Computed values

| compound | symmetry | case | theory | remark | substitution energy [eV] |
|---|---|---|---|---|---|
| Nb₃Si₂ | P4/mbm, tetragonal | Bi replacing Si (Bi_Si), site fraction 1/12 | r2SCAN | - | 3.88 |
| Ti₂RuZn | P4/mmm, tetragonal | Al replacing Zn (Al_Zn), site fraction 1/8 | LDA | doubtful: it includes the strain energy of another functional's geometry | -0.27 |
| Ta5Rh | P4/mmm | Mn substituting for Ta (site 2 of 3), 1 in 20 | MACE-MPA-0 (machine-learned potential) | - | 0.58 |
| PdAu₄Ag₄ | I4/mmm, tetragonal | Pt replacing Ag (Pt_Ag), site fraction 1/12 | PET-OMat-S (machine-learned potential) | - | 0.16 |
| Ga₆Al₂NP₇ | R3m, rhombohedral | Te replacing P (Te_P) (site 3 of 7), site fraction 1/21 | PBEsol | doubtful: it relaxed to a cell whose proportions differ from the given one's by over 8% | 1.12 |
| α-bismuth(III) telluride | - | As replacing Te (As_Te) (3-fold site), site fraction 1/21 | rVV10 | - | 0.97 |
| TiAu₂ | I4/mmm, tetragonal | Ag replacing Au (Ag_Au), site fraction 1/18 | PBEsol | - | 0.63 |
| trirutile magnesium tantalate | - | Sn replacing Ta (Sn_Ta), site fraction 1/8 | r²SCAN+D3(BJ)-ATM | doubtful: it includes the strain energy of another functional's geometry | 6.74 |
| MgC₂ (magnesium acetylide) | P4₂/mnm, tetragonal | Ag replacing Mg (Ag_Mg), site fraction 1/16 | BLYP | doubtful: it includes the strain energy of another functional's geometry | 4.02 |
| Mg₂PdBi | P4/mmm, tetragonal | Zn replacing Mg (Zn_Mg), site fraction 1/16 | r2SCAN | - | 0.53 |
| Ni3Sn-type Ti₃In | - | Pt replacing In (Pt_In), site fraction 1/6 | r2SCAN | - | -0.70 |
| monoclinic zinc tungstate | - | Ge replacing W (Ge_W), site fraction 1/4 | HSE06 | doubtful: it includes the strain energy of another functional's geometry | 6.21 |
| In₃Ga₃As₄Sb₂ | Pm, monoclinic | Se replacing As (Se_As) (site 4 of 4), site fraction 1/8 | optB88-vdW | doubtful: it includes the strain energy of another functional's geometry | -0.22 |
| Ba₂F₅ | Ibam, orthorhombic | S replacing F (S_F) (site 2 of 3), site fraction 1/20 | HSE06 | doubtful: it includes the strain energy of another functional's geometry | -6.27 |
| wolframite-type ScTaO4 | P2/c | Nb substituting for Ta, 1 in 4 | BEEF-vdW | doubtful: it includes the strain energy of another functional's geometry | 0.57 |
| BaZn₂Ga₆ | P4/mmm, tetragonal | Ge replacing Ga (Ge_Ga) (10-fold site), site fraction 1/24 | PBEsol | - | 0.27 |